Simulation summary

cubic dysprosium(III) oxide, Pt atom occupying a Dy lattice site, 24d site, 6-fold O coordination, mean distance 2.28 Å; DFT-r2SCAN (remark: the spin is unsure); number of unpaired spins in the +3 charge state (4f electrons not counted) 2; number of unpaired spins in the +2 charge state (4f electrons not counted) 1; number of unpaired spins in the +1 charge state (4f electrons not counted) 0.0; number of unpaired spins in the 0 charge state (4f electrons not counted) 1; number of unpaired spins in the -1 charge state (4f electrons not counted) 0.0; number of unpaired spins in the -3 charge state (4f electrons not counted) 0.0
O-site N near the a-Al2O3/a-InGaZn4O7 interface, distance to interface 1 = 2.2 Å, in a-InGaZn4O7, Zn coordination number 4; DFT-HSE06 (remark: one site in one model; includes a wider rearrangement of the stack; this method missed its lab check); Fermi level above the amorphous Al2O3 VBM at which charge states +4 and 0 have equal formation energy 1.23 eV; trap level (+4/0) below E_C of a-Al2O3 4.21 eV
wurtzite-phase AlN (0001) layer between two grounded Ru (0001) contacts, 16 cation monolayers (ML), hcp Ru lattice-matched to the film by strain, ideal abrupt interfaces, one domain; r2SCAN+rVV10 (remark: not checked against measurements); bulk-normalized out-of-plane polarization at the film's midplane 100 %
non-crystalline In-Zn oxide of metal composition In:Zn = 1:5, O atom (bonded to 4 Zn; 3.15 Å from the defect) at an O vacancy (charge +2; the missing O was bonded to 4 Zn; nearest metals Zn at 2.1 Å, Zn at 2.4 Å, Zn at 2.5 Å, Zn at 3.1 Å and Zn at 3.2 Å); DFT-r2SCAN (remark: such values missed their lab check; a learned potential made the glass; includes a lasting rearrangement of the glass); ¹⁷O QCC (C_Q) 2.46 MHz; asymmetry parameter of the nuclear quadrupole interaction 0.86
α-cristobalite SiO2(101) with 4.9 single silanols per nm², band of the bend of CH bonded to two C and Ru (mixed with the C-C stretch of CH bonded to two C and Ru; the 3rd highest in wavenumber of 5 such; 2 modes per cell) at the reacting site before the step O-Ru(C5H5)* + HCOOH → O-Ru(O2CH)* + CpH (earlier: RuCp2 binds at O-H and loses Cp as CpH), 1.6 nm² cell; r2SCAN+rVV10 (remark: such values missed their lab check in r2SCAN+rVV10); intensity-weighted ⟨ν̃_harm⟩ 1055 cm-1; harmonic vibrational frequency upon H-to-D isotopic substitution 774 cm-1
reaction ZrBr4* + Si* → ZrBr3* + SiBr* on Si-terminated ZrSi2(021) (axes c < a < b); r2SCAN+rVV10//rev-vdW-DF2 (remark: this method puts whole depositions too far uphill); Δ_rE for separately adsorbed species -0.46 eV
the reaction HCOOH* → COOH* + H* on Mo(321) precovered with 6.3 Br per nm², 1.11 nm² cell; harmonic transition-state theory on RPBE//rev-vdW-DF2; common logarithm of the rate constant of the back reaction in s⁻¹ per site, at 300 °C and unit coverages 4.3
2H-phase MoSe2 (P63/mmc) with 6.25% substitution of F for Se (dopant density 2.0×10²¹ cm⁻³), bulk vdW solid, neutral dopant array, undoped-host lattice parameters from r2SCAN+rVV10, site point group m, SOC off; HSE06 on r2SCAN+rVV10 geometries (remark: not checked against measurements; another form is close in energy, and other methods may prefer it); change in VBM energy due to doping, with the host atom cores as reference -0.050 eV; spectral weight retained by the valence band edge 94 %; F share of the VB edge 0.5 %; E_v(minority spin) − E_v(majority spin) 0.051 eV
zinc-blende ZnS(110) surface with one H2S for every top-layer Zn, a third of them dissociated into SH and H, surface S atom (bonded to H and Zn, and to O of the adsorbate; donating an H bond to S; 0.2 Å below the adsorbate-free surface's top heavy atom) beside reacted atomic O (turned into OH (with H from the slab, on S)), at a coverage of 0.82/nm²; r2SCAN ΔSCF on r2SCAN+rVV10 geometries (remark: its lab check passed, but had no case like this; the surface is metastable, as it has a lower form; other products may be lower; less sure, as electrons probably drifted into a level that the hole pulls down); S 2p3/2 BE (vs. E_vac of the adsorbate-free surface, one-point calibration to experiment) 169.47 eV; S 2p3/2 relative binding energy (substrate line set to zero) 3.10 eV; S 2p3/2 final-state shift vs. the substrate line 0.67 eV
shorted parallel-plate capacitor made of (0001)-oriented WZ Zn0.67Mg0.33O and (001)-oriented, aluminum-terminated NiAl electrodes, 8 cation planes thick, ordered alloy with zigzag chains of the rarer cation, CsCl-type NiAl strained to fit the film, single domain, planes counted from the interface that the polarization points away from; r2SCAN+rVV10 (remark: not checked against measurements; an interface reacted); Fermi-level density of states of cation layer 7 0.016 per eV per cation; Fermi-level density of states of cation layer 8 0.052 per eV per cation
rutile GeO2 (P42/mnm), Ru on Ge's site, net spin 2 μB at charge 0 and 1 μB at charge -1; DFT-r2SCAN (remark: such values missed their lab check); PL FWHM (0 K, hole capture, initial charge -1) 0.55 eV
diamond (C), Mg(C), neutral charge state, spin moment 2 μ_B, defect density 1×10²⁰ cm⁻³; HSE06 (partly with r2SCAN force constants) + T-matrix and Boltzmann transport (remark: the same calculation in r2SCAN missed its lab check; leaves out scattering by the defect's spin or reorientation; rough, as its spin state depends on the k-points; rough, as a distortion around the defect is nearly unstable); lattice thermal conductivity κ_L at room temperature for a boundary mean free path of 20 nm 56.3 W m⁻¹ K⁻¹; lattice thermal conductivity κ_L at room temperature for a boundary mean free path of 100 nm 128 W m⁻¹ K⁻¹; lattice thermal conductivity κ_L at room temperature for a boundary mean free path of 1000 nm 200 W m⁻¹ K⁻¹
ferroelectric LiNbO3, Re(Nb), using elemental reference phases for the atomic chemical potentials; rev-vdW-DF2 with HSE06 band edges (remark: not checked against measurements); ΔH_f (E_F = E_VBM + E_g/2) 3.42 eV; equilibrium charge state for a mid-gap Fermi level 2 e
H-saturated 4H-SiC(0001) with single-bilayer steps, reaction AlCH3(g) + H* → AlH(CH3)* (insertion in a surface bond) at a surface C atom at a step's edge, periodic surface cell, 2.62 nm²; r2SCAN+rVV10 (remark: not checked against measurements; a barrierless path may exist); activation energy with respect to the adsorbed reactant 1.16 eV; transition state energy with respect to the isolated reactants 0.84 eV; reverse barrier 2.30 eV; energetic span of the reaction path (largest rise from any state to a later one) 1.16 eV
S-doped β-Ga2O3 (C2/m, 1.11% of O sites substituted, 6.3×10²⁰ cm⁻³), neutral dopant superlattice, 3 Ga nearest neighbors, 1 of them tetrahedrally coordinated, lattice fixed at the undoped r2SCAN value, without SOC; DFT-r2SCAN (remark: not checked against measurements); change in VBM energy due to doping, with the host atom cores as reference -0.045 eV; spectral weight retained by the valence band edge 80 %; S share of the VB edge 5.1 %; CBM shift upon doping, with host-core alignment 0.057 eV; unfolded spectral weight of the conduction band minimum 99 %; S character of the CBM 0.7 %
TiB2 (P6/mmm), magnesium diffusion via vacancies, on the Ti sublattice, in a pair with one Ti vacancy; optB86b-vdW on r2SCAN geometries (remark: not checked against measurements; may not be converged with the cell's size); binding energy of the solute–vacancy pair (positive values mean binding) -0.21 eV
hexagonal La2O3 (P-3m1), Zn(i); DFT-r2SCAN (remark: the spin is unsure; a lower state may be missing); unpaired-electron count n_unp at a net charge of -1 1; Zn local moment for q = -1 (PAW sphere) 0.12 μ_B
zinc blende GaAs (F-43m), Si(Ga)–Vac(Ga) complex, charge 0, spin 1, about C1 symmetry, nucleus: As with 3 Ga at 2.45 to 2.46 Å, with the most spin; r2SCAN on HSE06 geometries (remark: the ground state is unsure); C_Q(⁷⁵As) 78.1 MHz; Voronoi spin population of the atom 0.497 electrons
non-crystalline Ga-Zn oxide of metal composition Ga:Zn = 5:1, H atom (of a hydroxyl; nearest O at 0.972 and 1.89 Å; its O has Ga at 1.97 Å (which has 4 O), Ga at 2.22 Å (5 O), Zn at 2.22 Å (5 O)) at interstitial H (charge -1; as a hydroxyl; nearest metals Ga at 2.2 Å, Zn at 2.5 Å, Ga at 2.5 Å, Ga at 2.7 Å and Ga at 3.1 Å); LAK on r2SCAN geometries (remark: such values missed their lab check, which had only other elements; a learned potential made the glass; metals trap two of the electrons; includes a lasting rearrangement of the glass); ²H quadrupolar coupling constant (C_Q) 0.267 MHz; asymmetry parameter of the nuclear quadrupole interaction 0.06
Si(100)-(2×1), with one H on each dimer atom, band of the symmetric B-Cl stretch of Cl bonded to B (mixed with the Si-B stretch of B bonded to two Cl and Si; motion of the slab's own bonds; the lower in wavenumber of 2 such; one mode per cell) at the reacting site after the step Si-H* + BCl3 → Si-BCl2* + HCl, 1.2 nm² cell; rev-vdW-DF2 (remark: not checked against measurements; the product may have lower forms; less sure, as it couples to atoms that were held); I_IR per cell (E ⊥ surface) 3.0 km/mol
H-covered AlN(000-1), reaction Mg(C5H5)2(g) + H* → MgC5H5* + C5H6(g) (exchange with a surface group; the molecule's C atom bonds to the surface group's H atom, and the rest of the molecule stays on the surface) at a surface N atom, H on three top atoms in four, 1.00 nm² cell; RPBE//r2SCAN+rVV10 (remark: not checked against measurements); energy of reaction from isolated reactants to adsorbed products, before any product desorbs 0.52 eV; desorption energy E_des (gaseous product) -0.25 eV
clean anatase TiO2 (101) surface, reaction SiH3(NiPr2) → SiH3* + NiPr2* (dissociative adsorption), slab area 1.16 nm² per cell; rev-vdW-DF2//r2SCAN+rVV10 (remark: r2SCAN+rVV10 missed its lab check on barriers); ΔE‡ relative to the adsorbed reactants 0.68 eV; E_TS relative to the separated reactants -0.06 eV; reverse barrier 0.77 eV; overall reaction barrier, taken as the largest uphill energy difference from any earlier to any later state 0.68 eV
(0001) twin boundary in WC-type TaN, loading along the GB normal at 0 K, no Poisson relaxation, 16-site bicrystal cell, narrowest dimension 2.9 Å, GB separation 11 Å, cutoff 520 eV, strain from clean bicrystal length L_0, σ > 0 in tension; DFT-PBEsol; σ_n at ε = 18% 85.4 GPa; σ_n at ε = 18.75% 84.7 GPa; σ_n at ε = 19.5% 83.7 GPa
HfS2 (P-3m1), 1T, shear along [2-1-10] on (0001), with the other stress components fully relaxed; rev-vdW-DF2 (remark: not checked against measurements; the indices depend on the axes' setting, which may be turned 180° about c from the usual one); engineering shear strain at peak shear stress 8.7 %
bare Ru(0001), surface Ru atom (bonded to 9 Ru, and to 2 C of the adsorbate; level with the adsorbate-free surface's top heavy atom) beside intact adsorbed HfCp2Me2, coverage 0.99 per nm²; PBEsol ΔSCF on r2SCAN+rVV10 geometries (remark: its lab check passed, but had no case like this; partly dissociated, with a bond stretched by over 18%); E_B(Ru 3d5/2) (E_F = 0, calibrated to one experimental line) 279.81 eV; Ru 3d5/2 relative binding energy (substrate line set to zero) -0.18 eV
Sb(N(CH3)2)3 + OH → Sb(CH3NCH2)(N(CH3)2)2 + H2O in the gas phase; ωB97X-D3(BJ); partial atomic charge (Hirshfeld) on Sb in product 1 0.47 e; O-H distance (new bond, second product) 0.96 Å; Mayer bond order of the new O-H bond in the second product 1.00; Hirshfeld partial charge q(O) in the second product -0.33 e
monoclinic Hf0.5Zr0.5O2, space group P21/c, doped with lutetium (6.25% of cation sites) and containing 1.56% compensating oxygen vacancies, in-plane lattice fixed to the polar phase's (111) plane at +2% biaxial strain, most stable orientation of this phase, one Hf15Zr15Lu2O63 special quasirandom structure; HSE06 on r2SCAN+rVV10 geometries (remark: not checked against measurements); shift of the highest occupied level from its position in the polar Pca2_1 film, using anion alignment -0.19 eV; CBM position referenced to the CBM of the polar Pca21 film, using anion alignment -0.12 eV
aqueous cleavage of the Si-P bond of SiH2(OH)-PH2 (a cluster model of phosphorus-doped silicon) by HF with H3O⁺, associative mechanism, 3 additional explicit waters, preformed etchant complex at 1 mol/L; DLPNO-CCSD(T)/CBS//B3LYP-D4 plus ωB97M-V/SMD solvation (remark: this method missed its lab check; no saddle was found, so a constrained structure stands in for it; in ωB97M-V/SMD it lies below a neighboring minimum, so is no barrier from that side); G_rel of the 3rd TS (Si-O bond-forming step, T = 25 °C, zero at separated reactants) -4.8 kJ/mol
aqueous Si-O bond cleavage by HF in the silylated oxide or low-k film cluster model SiH(CH3)2-OSiH3, extra explicit waters: 3, etchant: 1 M, mechanism: associative; r2SCAN-D4/SMD//B3LYP-D4 (remark: this method missed its lab check); largest free energy barrier at 25 °C measured from the reactants or any preceding minimum 77.1 kJ/mol; decadic logarithm of the Eyring–Polanyi rate per bond in s⁻¹ at 25 °C with etchant at 1 mol dm⁻³ -0.7
monolayer H-MoTe2 on a polar monolayer of α-In2Se3-type Ga2Te3, 2×2 on √3×√3 cells, rotated by 30°, the polar layer strained to fit; r2SCAN+rVV10 (remark: not checked against measurements); biaxial strain of the α-In2Se3-type Ga2Te3 layer -0.24 %; magnitude of ΔV across a lone α-In2Se3-type Ga2Te3 layer on this lattice 0.884 V; biaxial strain of the H-MoTe2 layer 0.00 %
CH3OH* dissociation to CH3O* + H* on Cl/Ir(111) with 7.8 Cl atoms/nm², cell cross-section 1.03 nm^2; harmonic transition-state theory on rev-vdW-DF2 (remark: this method missed its lab check on clean surfaces' barriers; the layer rearranges into a higher form than its reference, and a lower one may exist; the search may have missed a lower arrangement of the layer); decadic logarithm of the forward rate coefficient in s⁻¹ at 200 °C -0.6; decadic logarithm of the forward rate coefficient in s⁻¹ at 300 °C 1.8; decadic logarithm of the forward rate coefficient in s⁻¹ at 400 °C 3.4; common logarithm of the rate constant of the back reaction in s⁻¹ per site, at 300 °C and unit coverages 9.4; log10 of the unblocked reaction probability per gas-surface encounter at 300 °C (no blocking by the layer) -10.8
monoclinic (P21/c) HfO2 with Sc on 6.25% of the cation sites and compensating vacancies on 1.56% of the O sites, clamped to the polar phase's (001) plane at 0% biaxial strain, in its own lowest orientation, one quasi-random Hf30Sc2O63 cell; DFT-PBEsol (remark: not checked against measurements); relative energy (polar Pca2_1 film = 0) -53.3 meV per formula unit